DFT results

compound	space group	system	functional	remark	result
BiSb3S2Te4	Pm	sheet, 2 layers	LDA	doubtful	CBM depth below vacuum 4.52 eV
MnAgIn2S4	I-42m	-	GGA-PBEsol	-	net magnetization 0.52 Bohr magnetons per atom